Computed values

compound; space group; experiment; functional; result
disilicon dinitride oxide (Si₂ON₂); C2/c; Si2ON2 (sinoite, Cmc21): density 2.84 g/cm³ (calculated density); DFT (r2SCAN); "density 4.15 g/cm³; energy above competing phases 379 meV/atom; cohesive energy 5.80 eV/atom"
PaRuB₂; Pnma; -; DFT (r2SCAN); "density 11.62 g/cm³; energy above competing phases 61 meV/atom; cohesive energy 6.86 eV/atom; states at Fermi level 0.76 per eV per atom"
distorted antiperovskite Ca₃AsN; -; -; DFT (r2SCAN); "density 3.26 g/cm³; energy above competing phases -132 meV/atom; cohesive energy 4.08 eV/atom"
PaPd₂Ge₂; I4/mmm; -; DFT (r2SCAN); "density 10.85 g/cm³; energy above competing phases -2 meV/atom; cohesive energy 5.07 eV/atom; states at Fermi level 0.54 per eV per atom"
3R-AgScO₂; -; -; r2SCAN+rVV10; "density 5.63 g/cm³; cohesive energy 5.80 eV/atom"
Rh5Zn2In33Ga4; P4; -; DFT (r2SCAN); "density 7.72 g/cm³; cohesive energy 2.90 eV/atom; states at Fermi level 0.35 per eV per atom"
K2Sn2O3; I213; K2Sn2O3 (rhombohedral, R-3m): density 3.98 g/cm³; DFT (r2SCAN); "density 4.13 g/cm³; energy above competing phases -54 meV/atom; cohesive energy 3.96 eV/atom"
CaCoO₃; Cmcm; -; DFT (r2SCAN); "density 4.94 g/cm³; energy above competing phases 44 meV/atom; cohesive energy 5.05 eV/atom; states at Fermi level 0.26 per eV per atom"
KAlSn; Pnma; -; DFT (r2SCAN); "density 3.69 g/cm³; energy above competing phases 44 meV/atom; cohesive energy 2.77 eV/atom; states at Fermi level 0.04 per eV per atom"
Ti₂AuB₃; P3̄m1; -; DFT (r2SCAN); "density 8.35 g/cm³; cohesive energy 6.13 eV/atom; states at Fermi level 0.274 per eV per atom"
Cs₄Ag₃AuI₈; P1; -; r2SCAN+rVV10; "density 5.27 g/cm³; cohesive energy 2.74 eV/atom"
Li2BaPt2; P4/mmm; -; DFT (r2SCAN); "density 8.72 g/cm³; energy above competing phases -5 meV/atom; cohesive energy 4.01 eV/atom; states at Fermi level 0.24 per eV per atom"
Ba₂CdZnO₄; Cm; -; DFT (r2SCAN); "density 6.46 g/cm³; energy above competing phases 47 meV/atom; cohesive energy 4.36 eV/atom"
antiperovskite Ni₃CdN; -; -; DFT (r2SCAN); "density 9.03 g/cm³; energy above competing phases -88 meV/atom; cohesive energy 4.06 eV/atom; states at Fermi level 0.50 per eV per atom"
germanium arsenide (GeAs); P2/m; GeAs (tetragonal high-pressure phase (distorted NaCl), quenched, I4mm): density 6.1 g/cm³ (X-ray density); optB86b-vdW; "density 4.85 g/cm³; energy above competing phases 29 meV/atom"
YScS₃; Pnma; YScS3 (orthorhombic, Pna21): density 3.63 g/cm³ (single crystal, X-ray density); DFT (r2SCAN); "density 3.59 g/cm³; energy above competing phases 11 meV/atom; cohesive energy 5.70 eV/atom"